DFT results

We ran r²SCAN on Rb2Pa(BO3)2 (space group R-3m) and found that its B 2p PDOS per atom integrated over occupied states is 1.0, its occupied B 2p band centre relative to the VBM is -7.46 eV, its O 2p PDOS per atom integrated over occupied states is 4.8 and its occupied O 2p band centre relative to the VBM is -5.86 eV. When BaAg2GeSe2S2 (space group C2) is calculated with r2SCAN+rVV10, the Ag 4d PDOS per atom integrated over occupied states is 9.8, the occupied Ag 4d band centre relative to the VBM is -4.29 eV, the Ba 5p PDOS per atom integrated over occupied states is 6.0, the occupied Ba 5p band centre relative to the VBM is -13.59 eV, the Ge 4s PDOS per atom integrated over occupied states is 1.2 and the occupied Ge 4s band centre relative to the VBM is -11.06 eV.